rev-vdW-DF2 gives an ordered monolayer of the carboxylic acid C7H6O2 (R-COOH → RCOO* + ½ H2, R = phenyl) on bare Cu(110) (4.46 molecules per nm², 2 per cell) a mean number of adsorbate–substrate bonds of 2 per molecule and a mean O_ads–Cu_surf bond length of 1.94 Å.
rev-vdW-DF2 predicts that an ordered monolayer of the sulfonic acid C6H6O3S (R-SO3H → RSO3* + ½ H2, R = phenyl) on clean Co(0001) (4.76 molecules/nm², 2 per cell) has a mean number of adsorbate–substrate bonds of 3 per molecule and a mean O_ads–Co_surf bond length of 2.13 Å.
rev-vdW-DF2 gives an ordered monolayer of the thiol C7H8S (R-SH → RS* + H*, R = benzyl, H* on a surface anion) on clean rutile TiO₂ (110) surface (2.61 molecules/nm², 1 per cell) (remark: sensitive to the slab's thickness) a mean number of adsorbate–substrate bonds of 1 per molecule and a S(molecule)–Ti(surface) bond length of 2.42 Å.
rev-vdW-DF2 predicts that an ordered monolayer of the phosphonic acid C12H11O3P (R-PO(OH)2 → RPO3H* + H*, R = biphenyl-4-yl, H* on a surface anion) on clean GaN(10-10) (4.06 molecules/nm², 2 per cell) (remark: protons moved, so the layer isn't quite the equation's product) has a mean number of adsorbate–substrate bonds of 1.5 per molecule and a mean O_ads–Ga_surf bond length of 1.85 Å.
rev-vdW-DF2 gives an ordered monolayer of the thiol C6HF5S (R-SH → RS* + ½ H2, R = pentafluorophenyl) on bare Al(111) (2.9 molecules per nm², 1 per cell) a mean number of adsorbate–substrate bonds of 2 per molecule and a mean S_ads–Al_surf bond length of 2.48 Å.
rev-vdW-DF2 predicts that an ordered monolayer of the phosphonic acid C6H7O3P (R-PO(OH)2 → RPO3H* + ½ H2, R = phenyl) on clean Ir(111) (3.93 molecules/nm², 2 per cell) has a mean number of adsorbate–substrate bonds of 2 per molecule and a mean O_ads–Ir_surf bond length of 2.16 Å.
rev-vdW-DF2 predicts that an ordered monolayer of the carboxylic acid C8H8O2 (R-COOH → RCOO* + ½ H2, R = benzyl) on clean W(110) (4.72 molecules/nm², 2 per cell) (remark: a carboxylate has bent over, and binds through its carbon too) has a mean number of adsorbate–substrate bonds of 4 per molecule, a mean O_ads–W_surf bond length of 2.16 Å and a mean C_ads–W_surf bond length of 2.46 Å.
rev-vdW-DF2 predicts that an ordered monolayer of the alkene C8H3F5 (Si-H* + R-CH=CH2 → Si-CH2CH2R*, R = pentafluorophenyl) on Si(111), with one H on each top Si atom (3.13 molecules per nm², 2 per cell) has a mean number of adsorbate–substrate bonds of 1 per molecule and a mean C_ads–Si_surf bond length of 1.92 Å.
rev-vdW-DF2 predicts that an ordered monolayer of C6H6O (R-OH → RO* + ½ H2, R = phenyl) on clean Mo(110) (4.77 molecules/nm², 2 per cell) has a mean number of adsorbate–substrate bonds of 3 per molecule and a mean O_ads–Mo_surf bond length of 2.23 Å.
rev-vdW-DF2 gives an ordered monolayer of the phosphonic acid C6H7O3P (R-PO(OH)2 → RPO3H* + ½ H2, R = phenyl) on clean Ni(111) (4.81 molecules/nm², 2 per cell) a mean number of adsorbate–substrate bonds of 2 per molecule and a mean O_ads–Ni_surf bond length of 1.97 Å.
rev-vdW-DF2 gives an ordered monolayer of the carboxylic acid C7H6O2 (R-COOH → RCOO* + H*, R = phenyl, H* on a surface anion) on bare β-Ga₂O₃(010) (4.37 molecules/nm², 3 per cell) a mean number of adsorbate–substrate bonds of 1.67 per molecule and a mean O_ads–Ga_surf bond length of 2.01 Å.
rev-vdW-DF2 gives an ordered monolayer of the thiol C6H6S (R-SH → RS* + H*, R = phenyl, H* on a surface anion) on bare tetragonal SrTiO3(001), TiO2-ended (3.3 molecules/nm², 1 per cell) a mean number of adsorbate–substrate bonds of 2 per molecule, a S(molecule)–Ti(surface) bond length of 2.40 Å and a C(molecule)–Ti(surface) bond length of 2.85 Å.